Simulation summary

| formula | symmetry | functional | remark | magnetic moment [μB per atom] |
|---|---|---|---|---|
| LiCaMgSiN3 | C2/m | DFT-r2SCAN | - | 0.00 |
| CdC2O4 | P21/c | r2SCAN+rVV10 | - | 0.00 |
| barium tantalum oxide (Ba5Ta4O15) | C2/m | DFT-HSE06 | - | 0.00 |
| ordered Hf0.5Ti2.5Bi | P4/mmm | DFT-r2SCAN | - | 0.00 |
| Tl2Nb3HS6 | P63/mcm | DFT-r2SCAN | - | 0.00 |
| strontium tin nitride (Sr4SnN4) | P-1 | DFT-r2SCAN | - | 0.00 |
| neodymium silver chloride (NdAgCl4) | P3 | r2SCAN+rVV10 | 4f moments left out | 0.00 |
| yttrium zirconium nitride (Y2Zr2N3) | C2/m | DFT-r2SCAN | - | 0.00 |
| intermetallic Sc2Fe3Co | P63/mmc | DFT-r2SCAN | - | 1.15 |
| MnTiO4 | P21212 | r2SCAN+U | - | 0.00 |
| rubidium sodium vanadium oxide (RbNa2VO4) | I-42m | DFT-r2SCAN | - | 0.00 |
| intermetallic Mo4PdAu | Pmma | DFT-r2SCAN | - | 0.00 |